We ran PBEsol (partly with r²SCAN force constants) + T-matrix and Boltzmann transport on iron substituting for carbon (FeC) in 4H-SiC (4H, Fe_C(k), q = +2, 2 unpaired spins, relaxed off-center, no phonon–carrier scattering, orientational average) (remark: the same calculation in r2SCAN missed its lab check on dopants that give free carriers; the defect's scattering is probably a little low; leaves out scattering by the defect's spin or reorientation; may not be converged in the phonon mesh; rough, as it's largely extrapolated to long waves; from a small supercell, whose images affect the defect strongly; rough, as it relaxed to another structure than r2SCAN's; that move may be an artifact of one k-point; sensitive to a small gap between the defect's levels) and found that its kL (300 K, defect conc. 1e21 cm⁻³) is 41.6 W/mK. When nickel substituting for gallium (NiGa) in monoclinic Ga2O3 (octahedral Ga site, charge -1, 2 unpaired electrons, no free-carrier scattering, 1e20 defects/cm³, averaged over directions) is calculated with r²SCAN + T-matrix and Boltzmann transport (remark: this method missed its lab check on dopants that give free carriers; the defect's scattering is probably a little low; leaves out scattering by the defect's spin or reorientation), the lattice thermal conductivity κL at room temperature for a boundary mean free path of 20 nm is 5.97 W/mK, the lattice thermal conductivity κL at room temperature for a boundary mean free path of 100 nm is 9.86 W/mK and the lattice thermal conductivity κL at room temperature for a boundary mean free path of 1000 nm is 15.0 W/mK. When sodium substituting for boron (NaB) in cubic BN (q = -2, no scattering by free electrons or holes) is calculated with r²SCAN + T-matrix and Boltzmann transport (remark: this method missed its lab check on dopants that give free carriers; the defect's scattering is probably a little low), the 300 K lattice thermal conductivity at a defect density of 1E17 cm-3 is 811 W/mK, the phonon heat conductivity for 1 × 10¹⁸ defects per cubic centimetre at room temperature is 785 W/mK, the lattice thermal conductivity at room temperature for a defect concentration of 1 × 10¹⁹ cm⁻³ is 647 W/mK, the phonon thermal conductivity at room temperature and a defect density of 1 × 10²⁰ cm⁻³ is 341 W/mK and the kL (300 K, defect conc. 1e21 cm⁻³) is 121 W/mK. We ran PBEsol (partly with r²SCAN force constants) + T-matrix and Boltzmann transport on tungsten substituting for aluminum (WAl) in zinc-blende AlP (charge state +1, 2 unpaired electrons, free-carrier scattering neglected, defect concentration 1 × 10²⁰ cm⁻³) (remark: the same calculation in r2SCAN missed its lab check on dopants that give free carriers; leaves out scattering by the defect's spin or reorientation) and found that its phonon thermal conductivity at room temperature with the defect's mass mismatch but unchanged force constants is 33.8 W/mK. We ran HSE06 (partly with r²SCAN force constants) + T-matrix and Boltzmann transport on interstitial H in cubic BAs (F-43m) (charge -1, no free-carrier scattering) (remark: the same calculation in r2SCAN missed its lab check on dopants that give free carriers; from a small supercell, whose images affect the defect strongly) and found that its 300 K lattice thermal conductivity at a defect density of 1E17 cm-3 is 1600 W/mK, its phonon heat conductivity for 1 × 10¹⁸ defects per cubic centimetre at room temperature is 1420 W/mK, its lattice thermal conductivity at room temperature for a defect concentration of 1 × 10¹⁹ cm⁻³ is 725 W/mK, its phonon thermal conductivity at room temperature and a defect density of 1 × 10²⁰ cm⁻³ is 205 W/mK and its kL (300 K, defect conc. 1e21 cm⁻³) is 75.1 W/mK. When beryllium substituting for gallium (BeGa) in zinc-blende GaAs (defects of charge -1 at 1 × 10²⁰ cm⁻³, no scattering by free electrons or holes) is calculated with r²SCAN + T-matrix and Boltzmann transport (remark: this method missed its lab check on dopants that give free carriers; the defect's scattering is probably a little low), the lattice thermal conductivity κL at room temperature for a boundary mean free path of 20 nm is 6.07 W/mK, the lattice thermal conductivity κL at room temperature for a boundary mean free path of 100 nm is 12.7 W/mK and the lattice thermal conductivity κL at room temperature for a boundary mean free path of 1000 nm is 23.4 W/mK. When carbon substituting for antimony (CSb) in cubic GaSb (defects of charge -1 at 1 × 10²⁰ cm⁻³, no scattering by free electrons or holes) is calculated with r²SCAN + T-matrix and Boltzmann transport (remark: this method missed its lab check on dopants that give free carriers; the defect's scattering is probably a little low), the lattice thermal conductivity κL at room temperature for a boundary mean free path of 20 nm is 3.29 W/mK, the lattice thermal conductivity κL at room temperature for a boundary mean free path of 100 nm is 6.62 W/mK and the lattice thermal conductivity κL at room temperature for a boundary mean free path of 1000 nm is 13.5 W/mK. We ran HSE06 (partly with r²SCAN force constants) + T-matrix and Boltzmann transport on boron substituting for phosphorus (BP) in cubic InP (F-43m, #216) (defects of charge -2 at 1 × 10²⁰ cm⁻³, no scattering by free electrons or holes) (remark: the same calculation in r2SCAN missed its lab check on dopants that give free carriers) and found that its phonon thermal conductivity at room temperature with the defect's mass mismatch but unchanged force constants is 67.4 W/mK. We ran r²SCAN + T-matrix and Boltzmann transport on a substitutional indium dopant (InC) in cubic diamond (C) (defects of charge -1 at 1 × 10²⁰ cm⁻³, no scattering by free electrons or holes) (remark: this method missed its lab check on dopants that give free carriers) and found that its phonon thermal conductivity at room temperature with the defect's mass mismatch but unchanged force constants is 530 W/mK and its κL (300 K, defect IFC perturbation only) is 838 W/mK. We ran PBEsol (partly with r²SCAN force constants) + T-matrix and Boltzmann transport on interstitial Cu in wurtzite GaN (P63mc) (charge +1, no free-carrier scattering, 1e20 defects/cm³, averaged over directions) (remark: the same calculation in r2SCAN missed its lab check on dopants that give free carriers; the defect's scattering is probably a little low) and found that its lattice thermal conductivity κL at room temperature for a boundary mean free path of 20 nm is 14.8 W/mK, its lattice thermal conductivity κL at room temperature for a boundary mean free path of 100 nm is 30.4 W/mK and its lattice thermal conductivity κL at room temperature for a boundary mean free path of 1000 nm is 56.1 W/mK. When rutile SnO2 (directionally averaged) is calculated with r²SCAN + Boltzmann transport (3- and 4-phonon scattering) (remark: not checked against measurements), the κL (300 K, isotopically pure) is 49.7 W/mK. When Co on Al's site in wurtzite AlN (P63mc) (neutral, 4 unpaired electrons, averaged over directions) is calculated with r²SCAN + T-matrix and Boltzmann transport (remark: this method missed its lab check; leaves out scattering by the defect's spin or reorientation), the 300 K lattice thermal conductivity at a defect density of 1E17 cm-3 is 344 W/mK, the phonon heat conductivity for 1 × 10¹⁸ defects per cubic centimetre at room temperature is 337 W/mK, the lattice thermal conductivity at room temperature for a defect concentration of 1 × 10¹⁹ cm⁻³ is 293 W/mK, the phonon thermal conductivity at room temperature and a defect density of 1 × 10²⁰ cm⁻³ is 174 W/mK and the kL (300 K, defect conc. 1e21 cm⁻³) is 68.7 W/mK. When W on Al's site in alpha-Al2O3 (R-3c) (charge +3, no free-carrier scattering, 1e20 defects/cm³, averaged over directions) is calculated with r²SCAN + T-matrix and Boltzmann transport (remark: this method missed its lab check on dopants that give free carriers; the defect's scattering is probably a little low), the κL (300 K, defect IFC perturbation only) is 30.5 W/mK. We ran r²SCAN + T-matrix and Boltzmann transport on carbon substituting for phosphorus (CP) in zinc-blende GaP (defects of charge -1 at 1 × 10²⁰ cm⁻³, no scattering by free electrons or holes) (remark: this method missed its lab check on dopants that give free carriers; the defect's scattering is probably a little low) and found that its κL (300 K, defect IFC perturbation only) is 78.8 W/mK. When chlorine substituting for oxygen (ClO) in rock-salt MgO (q = +1, no scattering by free electrons or holes) is calculated with PBEsol (partly with r²SCAN force constants) + T-matrix and Boltzmann transport (remark: the same calculation in r2SCAN missed its lab check on dopants that give free carriers; the defect's scattering is probably a little low), the 300 K lattice thermal conductivity at a defect density of 1E17 cm-3 is 54.2 W/mK, the phonon heat conductivity for 1 × 10¹⁸ defects per cubic centimetre at room temperature is 54.0 W/mK, the lattice thermal conductivity at room temperature for a defect concentration of 1 × 10¹⁹ cm⁻³ is 52.4 W/mK, the phonon thermal conductivity at room temperature and a defect density of 1 × 10²⁰ cm⁻³ is 43.1 W/mK and the kL (300 K, defect conc. 1e21 cm⁻³) is 25.0 W/mK. When iron substituting for zinc (FeZn) in ZnInGaO4 (R3m, #160) (ordered cell, q = +2, 4 unpaired spins, no phonon-electron scattering, n_def = 1e20 cm⁻³, isotropic average) is calculated with r²SCAN + T-matrix and Boltzmann transport (remark: this method missed its lab check on dopants that give free carriers; the defect's scattering is probably a little low; leaves out scattering by the defect's spin or reorientation; the real, disordered material conducts heat much less well), the κL (300 K, defect IFC perturbation only) is 20.9 W/mK. When a substitutional calcium dopant (CaSi) in diamond cubic Si (q = +1, spin 1/2, with off-center relaxation of Ca, defects at 1×10²⁶ m⁻³, phonon-electron scattering omitted) is calculated with r²SCAN + T-matrix and Boltzmann transport (remark: this method missed its lab check on dopants that give free carriers; leaves out scattering by the defect's spin or reorientation; rough, as its spin state depends on the k-points; rough, as an atom is too loosely held to be harmonic; its structure depends on the supercell's size), the lattice thermal conductivity κL at room temperature for a boundary mean free path of 20 nm is 11.7 W/mK, the lattice thermal conductivity κL at room temperature for a boundary mean free path of 100 nm is 19.9 W/mK and the lattice thermal conductivity κL at room temperature for a boundary mean free path of 1000 nm is 27.5 W/mK. We ran r²SCAN + T-matrix and Boltzmann transport on calcium substituting for germanium (CaGe) in zinc-blende Ge0.5Si0.5 (chemically ordered cell, net defect charge -2, Ca relaxes away from the substitutional site, carrier scattering of phonons omitted) (remark: this method missed its lab check on dopants that give free carriers; the real, disordered material conducts heat much less well; rough, as an atom is too loosely held to be harmonic) and found that its 300 K lattice thermal conductivity at a defect density of 1E17 cm-3 is 126 W/mK, its phonon heat conductivity for 1 × 10¹⁸ defects per cubic centimetre at room temperature is 113 W/mK, its lattice thermal conductivity at room temperature for a defect concentration of 1 × 10¹⁹ cm⁻³ is 72.6 W/mK and its phonon thermal conductivity at room temperature and a defect density of 1 × 10²⁰ cm⁻³ is 28.7 W/mK. When Sb on In's site in wurtzite InN (P63mc) (charge +2, no free-carrier scattering, 1e20 defects/cm³, averaged over directions) is calculated with HSE06 (partly with r²SCAN force constants) + T-matrix and Boltzmann transport (remark: the same calculation in r2SCAN missed its lab check on dopants that give free carriers; the defect's scattering is probably a little low), the lattice thermal conductivity κL at room temperature for a boundary mean free path of 20 nm is 11.2 W/mK, the lattice thermal conductivity κL at room temperature for a boundary mean free path of 100 nm is 27.1 W/mK and the lattice thermal conductivity κL at room temperature for a boundary mean free path of 1000 nm is 54.8 W/mK. When P on Al's site in zinc-blende AlAs (F-43m) (charge +2, no free-carrier scattering, 1e20 defects/cm³) is calculated with PBEsol (partly with r²SCAN force constants) + T-matrix and Boltzmann transport (remark: the same calculation in r2SCAN missed its lab check on dopants that give free carriers; the defect's scattering is probably a little low), the κL (300 K, defect IFC perturbation only) is 46.3 W/mK. When Na on Zn's site in wurtzite ZnO (P63mc) (charge -1, no free-carrier scattering, 1e20 defects/cm³, averaged over directions) is calculated with HSE06 (partly with r²SCAN force constants) + T-matrix and Boltzmann transport (remark: the same calculation in r2SCAN missed its lab check on dopants that give free carriers; the defect's scattering is probably a little low), the lattice thermal conductivity κL at room temperature for a boundary mean free path of 20 nm is 10.0 W/mK, the lattice thermal conductivity κL at room temperature for a boundary mean free path of 100 nm is 19.4 W/mK and the lattice thermal conductivity κL at room temperature for a boundary mean free path of 1000 nm is 32.5 W/mK. When gold substituting for silicon (AuSi) in beta-Si3N4 (defect charge -3, Au in a relaxed off-site position, scattering by free carriers excluded, 1e20 defects per cm³, mean over crystal directions) is calculated with PBEsol (partly with r²SCAN force constants) + T-matrix and Boltzmann transport (remark: the same calculation in r2SCAN missed its lab check on dopants that give free carriers; the defect's scattering is probably a little low; this method makes the pure crystal's conductivity far too high), the κL (300 K, defect IFC perturbation only) is 54.8 W/mK.